Calculations on a neutral missing F atom in CuF3 (copper(III) fluoride) in P6_322 (24-atom host supercell, Cu-rich regime) with r2SCAN+D3(BJ)-ATM (remark: doubtful: it includes the strain energy of another functional's geometry) yield an E_f of -2.7 eV.